Computed values

Ti_Si near the interface of SiO$_{2}$ with the polar (0001) and (000-1) faces of 4H-SiC, interface 2: SiO$_{2}$ on C-face 4H-SiC(000$\bar{1}$), depth in SiC: 1.3 Å, nearest neighbors of site: 4 C; HSE06 (remark: one site in one model; one charge is only metastable; includes a wider rearrangement of the stack; not converged with the cell's size; its depth differs with its charge); E(-2/-3) − E$_{V}$ in terms of the 4H-SiC valence band edge: 4.35 eV; E$_{C}$ − ε(-2/-3) of 4H-SiC: -1.21 eV; E(-2/-3) − E$_{V}$, with E$_{V}$ of amorphous SiO$_{2}$: 6.71 eV; energy from the -2/-3 transition level up to the amorphous SiO$_{2}$ CBM: 0.76 eV